Simulation summary

[PBEsol ΔSCF on r2SCAN geometries] zinc blende gallium(III) arsenide (F-43m), Be_{Ga}-As_{Ga} associate, charge -1, atom: As with 4 As at 2.57 to 2.64 Å, part of the defect (remark: such values missed their lab check; one k-point can split like atoms by about 0.3 eV; less sure, as charge may have moved towards the hole): binding-energy shift of the As 3d photoemission peak from its position in the defect-free material = 0.42 eV